First-principles data

- BaSrTi2O6 (barium strontium titanium oxide) (space group Pm), [010] axis strained uniaxially by +2.25%: DFT (PBEsol) lattice constant b 8.040 Å, density 5.577 g/cm³
- Ta3Ti2V2C7 (tantalum titanium vanadium carbide) (space group R-3m), +0.75% (11-20) biaxial strain: PET-MAD-S 1.6 (machine-learned potential) volume 10.3 Å³/atom
- In2GaAlO6 (indium gallium aluminum oxide) (space group Cm): WC (remark: doubtful: it includes the strain energy of another functional's geometry) formation energy -1.94 eV/atom
- Bi2Sb2S3Te3 (space group Cm), [010] axis strained uniaxially by -1.5%: PET-MAD-S 1.6+D3(BJ) (machine-learned potential) energy relative to the unstrained cell 1.084 meV/atom, uniaxial stress, positive in tension -0.798 GPa
- CdHgSSe (space group P3m1): Stillinger-Weber (force field) (remark: without LO-TO splitting) highest zone-center phonon 345 cm-1
- Pb2GeSiO8 (space group Cmm2): DFT (PBEsol) lowest optical phonon at the zone centre (negative if imaginary) 73.45 cm⁻¹
- Tl2CO (space group P3m1): DFT (PBEsol) density of states within about 0.2 eV of the Fermi level 0.211 states/eV per atom, mean Fermi velocity 4.719 10⁵ m/s
- CsCl-type HfCo: DFT (PBE) (remark: without LO-TO splitting) highest zone-center phonon 171 cm-1